DFT results

Formula, System, Method, Remark, Quadrupole coupling C_Q of ¹⁷O [MHz]
amorphous InGaZnO4 (cooled at 3 K/ps), "O atom (bonded to 2 In and 2 Zn; 3.13 Å from the defect) at an O vacancy holding one H (charge +1; as H on metal; the missing O was bonded to 2 In, 1 Ga and 1 Zn; nearest metals Ga at 1.6 Å, Zn at 2.0 Å, In at 2.2 Å, In at 2.6 Å and Zn at 3.3 Å)", HSE06 on r2SCAN geometries, such values missed their lab check; a learned potential made the glass, -1.54